Rh_4 cluster supported on a MoSe2 monolayer, most stable configuration found, no reaction with the surface | HSE06+D3(BJ)//r²SCAN+rVV10 (remark: the same calculation in r2SCAN+rVV10 missed its lab check) | binding energy per atom against isolated adatoms (positive if bound) 0.57 eV | binding energy per atom against free atoms (positive if bound) 3.07 eV
Cu_3 on Ru(0001)-(2×2)-O (0.25 ML, hcp sites), most stable configuration found, no reaction with the surface | r²SCAN+rVV10 (remark: this method missed its lab check; the slab's magnetism may be an artefact) | binding energy per atom against isolated adatoms (positive if bound) 0.38 eV | energy to detach one atom as an isolated adatom 0.76 eV | energy per atom relative to the bulk metal 0.60 eV | binding energy per atom against free atoms (positive if bound) 3.54 eV
a 4-atom Ru cluster on bare TiN(111), ending in Ti, lowest form found, unreacted with the surface | RPBE (remark: the same calculation in r2SCAN+rVV10 missed its lab check; a larger cell may hold a lower, longer shape; the program warned about an electronic state; the slab's magnetism may be an artefact) | binding energy per atom against isolated adatoms (positive if bound) -0.05 eV | energy to detach one atom as an isolated adatom -0.11 eV
cluster of 2 Au atoms on the bare (0001) surface of α-Al2O3, most stable configuration found, no reaction with the surface | HSE06+D3(BJ)//r²SCAN+rVV10 (remark: the same calculation in r2SCAN+rVV10 missed its lab check; the flat form isn't level) | binding energy per atom against isolated adatoms (positive if bound) 1.18 eV | energy to detach one atom as an isolated adatom 2.35 eV | binding energy per atom against free atoms (positive if bound) 2.14 eV
2-atom copper nucleus on the clean distorted cubic TaN(100) surface, most stable configuration found, no reaction with the surface | r²SCAN+rVV10 (remark: this method missed its lab check; the slab's magnetism may be an artefact; a cluster changed between flat and heaped in this method; the heaped form may be barely stable, or a saddle; a soft, vacancy-free slab, unlike the real crystal) | binding energy per atom against isolated adatoms (positive if bound) 0.49 eV | energy to detach one atom as an isolated adatom 0.99 eV | energy per atom relative to the bulk metal 1.25 eV | binding energy per atom against free atoms (positive if bound) 2.88 eV
Ti_2/α-cristobalite SiO2(101), F coverage 4.9 per nm², most stable configuration found, no reaction with the surface | GGA-PBEsol (remark: the same calculation in r2SCAN+rVV10 missed its lab check; rests on an intact structure that is metastable against reacting with the surface; a cluster changed between flat and heaped in this method; the flat form isn't level) | binding energy per atom against isolated adatoms (positive if bound) 2.43 eV | energy to detach one atom as an isolated adatom 4.85 eV | energy per atom relative to the bulk metal 3.16 eV | binding energy per atom against free atoms (positive if bound) 2.66 eV
a 4-atom W cluster on Si(111), with one CH3 on each top Si atom, lowest form found, unreacted with the surface | GGA-PBEsol (remark: the same calculation in r2SCAN+rVV10 missed its lab check; rests on an intact structure that is metastable against reacting with the surface) | binding energy per atom against isolated adatoms (positive if bound) 4.28 eV | energy per atom relative to the bulk metal 4.66 eV | binding energy per atom against free atoms (positive if bound) 4.49 eV | energy to split into adsorbed clusters of 2 and 2 atoms 5.72 eV
Ru_5 on clean GaN(10-10), most stable configuration found, no reaction with the surface | GGA-PBEsol (remark: the same calculation in r2SCAN+rVV10 missed its lab check; a larger cell may hold a lower, longer shape) | binding energy per atom against isolated adatoms (positive if bound) 1.85 eV | energy to detach one atom as an isolated adatom 2.65 eV | energy per atom relative to the bulk metal 2.26 eV | binding energy per atom against free atoms (positive if bound) 5.51 eV | energy to split into adsorbed clusters of 3 and 2 atoms 3.31 eV